{"compound": "PuSe2", "space_group": "P4/nmm", "system": "+1.5% biaxial strain in the (001) plane, other dimensions held", "method": "optB86b-vdW", "magnetic moment per atom [μB per atom]": 1.64}
{"compound": "HfZrPdS6", "space_group": "P1", "system": "-1% biaxial strain in the (010) plane", "method": "HLE16", "remark": "doubtful", "orientationally averaged effective hole mass (harmonic average) [m0]": 1.492}
{"compound": "BaSr2AlO4F", "space_group": "I4/mcm, No. 140", "system": "-2.4% biaxial strain in (110), no Poisson relaxation", "method": "r2SCAN+D3(BJ)-ATM", "electron effective mass [m0]": 1.11}
{"compound": "NbMn2Fe", "space_group": "P4/mmm, No. 123", "method": "r²SCAN", "remark": "doubtful: it relaxed to a cell whose proportions differ from the given one's by over 8%", "Voigt-Reuss-Hill Poisson ratio ν_VRH": 0.331, "longitudinal acoustic velocity (polycrystalline average) [km/s]": 4.765, "polycrystalline transverse sound velocity [km/s]": 2.397, "Debye temperature derived from elastic moduli [K]": 329.5}